Simulation summary

PBEsol+DMFT gives tetragonal MnNZn3 (space group P4/mmm) a largest lasting magnetic moment of any d shell in the paramagnetic regime of 2.833 μB and a largest unscreened (instantaneous) d-shell local moment of 3.123 μB.

PBEsol+DMFT predicts that monoclinic barium metavanadate (space group C2/m) has a largest lasting magnetic moment of any d shell in the paramagnetic regime of 0.000 μB and a largest unscreened (instantaneous) d-shell local moment of 1.468 μB.

PBEsol+DMFT predicts that hexagonal Ge2Mo6P (space group P-62m) has a largest lasting magnetic moment of any d shell in the paramagnetic regime of 0.177 μB, a largest unscreened (instantaneous) d-shell local moment of 1.782 μB and a quasiparticle mass enhancement factor m*/mb of 1.137.

PBEsol+DMFT gives rhombohedral IrNiSrZn (space group R3m) a largest lasting magnetic moment of any d shell in the paramagnetic regime of 0.115 μB, a largest unscreened (instantaneous) d-shell local moment of 0.988 μB and a quasiparticle mass enhancement factor m*/mb of 1.263.

PBEsol+DMFT gives trigonal Hf2Se3Te3Ti (space group P3m1) (+1.5% uniaxial strain along [11-20]) a largest lasting magnetic moment of any d shell in the paramagnetic regime of 0.103 μB, a largest unscreened (instantaneous) d-shell local moment of 1.521 μB and a quasiparticle mass enhancement factor m*/mb of 1.099.

PBEsol+DMFT gives cubic Co4GaY (space group F-43m) (-2% uniaxial strain along [001]) a largest lasting magnetic moment of any d shell in the paramagnetic regime of 0.665 μB, a largest unscreened (instantaneous) d-shell local moment of 1.556 μB and a quasiparticle mass enhancement factor m*/mb of 2.148.

PBEsol+DMFT gives cubic AsCoZr (space group F-43m) (-1.2% biaxial strain in the (001) plane) a largest lasting magnetic moment of any d shell in the paramagnetic regime of 0.010 μB and a largest unscreened (instantaneous) d-shell local moment of 1.351 μB.

PBEsol+DMFT gives tetragonal Pt2RhSn (space group P4/mmm) a largest lasting magnetic moment of any d shell in the paramagnetic regime of 0.130 μB, a largest unscreened (instantaneous) d-shell local moment of 1.204 μB and a quasiparticle mass enhancement factor m*/mb of 1.110.

PBEsol+DMFT gives Fe3Ge (space group Fm-3m) (+1% biaxial strain in the (110) plane) a largest lasting magnetic moment of any d shell in the paramagnetic regime of 2.406 μB and a largest unscreened (instantaneous) d-shell local moment of 2.649 μB.

PBEsol+DMFT predicts that tetragonal AgTi2 (space group I4/mmm) has a largest lasting magnetic moment of any d shell in the paramagnetic regime of 0.110 μB, a largest unscreened (instantaneous) d-shell local moment of 1.679 μB and a quasiparticle mass enhancement factor m*/mb of 1.179.

PBEsol+DMFT predicts that cubic Cu2GaMn (space group Fm-3m) has a largest lasting magnetic moment of any d shell in the paramagnetic regime of 3.445 μB and a largest unscreened (instantaneous) d-shell local moment of 3.596 μB.

PBEsol+DMFT predicts that TaCo2B2 (space group I4/mmm) (-2.25% biaxial strain in the (110) plane) has a largest lasting magnetic moment of any d shell in the paramagnetic regime of 0.103 μB, a largest unscreened (instantaneous) d-shell local moment of 1.409 μB and a quasiparticle mass enhancement factor m*/mb of 1.189.